Q: What does r2SCAN+D3(BJ) give for Ga2Te2Se (Cm)?
A: The mean distance from Se to its 3 nearest neighbours is 2.536 Å and the mean distance from Te to its 3 nearest neighbours is 2.695 Å.

Task: estimate the r2SCAN result for Re2S2TeSe (Imm2).
Answer: mean distance from Se to its 3 nearest neighbours 2.667 Å

Task: estimate the r2SCAN+D3(BJ) result for Ti3Se2S4 (C2/m).
Answer: mean distance from Se to its 3 nearest neighbours 2.544 Å and mean distance from S to its 3 nearest neighbours 2.416 Å

Q: What does PBEsol give for Ba2Y2Ag2S2Te3Se (Cm)?
A: The mean distance from Se to its 3 nearest neighbours is 2.800 Å and the mean distance from Te to its 3 nearest neighbours is 2.959 Å.

Task: estimate the r2SCAN+D3(BJ) result for SnHf2S4TeSe (Cm).
Answer: mean distance from Se to its 3 nearest neighbours 2.675 Å and mean distance from Te to its 3 nearest neighbours 2.924 Å

Q: What does r2SCAN+rVV10 give for SnZrHf2Se6S2 (C2)?
A: The mean distance from Se to its 3 nearest neighbours is 2.690 Å and the mean distance from S to its 3 nearest neighbours is 2.570 Å.

Task: estimate the r2SCAN result for Pd4Ba4TeSe3 (Imm2).
Answer: mean distance from Se to its 3 nearest neighbours 2.631 Å

Task: estimate the HSE06+D3 result for HgTeSeS (C2/m).
Answer: mean distance from Se to its 3 nearest neighbours 2.685 Å and mean distance from S to its 3 nearest neighbours 2.590 Å